Calculated properties

With BEEF-vdW, we obtain for tetragonal PdMg2 in I4/mcm, #140 a formation energy of -0.51 eV per atom.
With r2SCAN, we obtain for tetragonal FeCs2GeTe4 in I-42m, #121 a formation energy of -0.61 eV per atom.
With PBEsol+SOC, we obtain for tetragonal ZnIn2Zr in I4/mmm, #139 (remark: doubtful: it includes the strain energy of another functional's geometry) a formation energy of -0.20 eV per atom.
With PBEsol, we obtain for Cu2IrZn in P4/mmm a formation energy of -0.07 eV per atom.
With WC, we obtain for rhombohedral MgBa3C4N8 in R-3m, #166 (remark: doubtful: it includes the strain energy of another functional's geometry) a formation energy of -0.70 eV per atom.
Calculations on tetragonal Ga4Co3Fe in P4/mmm, #123 with r2SCAN (remark: doubtful) yield a formation energy of -0.14 eV per atom.
With PBEsol, we obtain for tetragonal RuYSi in P4/nmm, #129 a formation energy of -0.86 eV per atom.
Calculations on Hf3TaN4 in P-6m2 with PBEsol yield a formation energy of -1.68 eV per atom.
With r²SCAN+D3(BJ), we obtain for monoclinic AuPS2 in Pm, #6 a formation energy of -0.21 eV per atom.
With PBEsol, we obtain for cubic In2MgCa in Fm-3m, #225 a formation energy of -0.35 eV per atom.
With r2SCAN, we obtain for orthorhombic AlYBa2O5 in Imma, #74 a formation energy of -3.33 eV per atom.
Calculations on hexagonal PdTiSi in P-6m2, #187 with r2SCAN yield a formation energy of -0.75 eV per atom.